Calculated properties

According to DFT (r2SCAN), Gd3AlO (Pm-3m, no. 221) has a high-frequency edge of the phonon DOS of 396 1/cm, a mean vibrational frequency of 174 1/cm, a Θ_D from the first moment of the phonon DOS of 334 K, a width of the largest phonon bandgap of 158 1/cm, a zero-point vibrational energy of 32.4 meV atom⁻¹ and an isochoric specific heat capacity (298 K) of 0.224 J/g·K.
According to DFT (r2SCAN), BaCaAl4O8 (Imm2) has a refractive index n_a (E ∥ a) of 1.701, a n (E ∥ b) of 1.718 and a n_c of 1.701.
According to r²SCAN with spin–orbit coupling, TlErS2 (R-3m, no. 166) has an undoped a-axis Seebeck coefficient at 900 K of 129 μV K⁻¹ and a Seebeck coefficient S_c of the undoped material at 900 K of 515 μV K⁻¹.
According to DFT (r2SCAN), Mg3ReH7 (P6_3/mmc, no. 194) has a ΔE_hull of 0.0 meV atom⁻¹, an E_coh per atom of 2.95 eV atom⁻¹, a mass density of 4.16 g/cc and a ΔH_f (incl. SOC) of -0.304 eV atom⁻¹.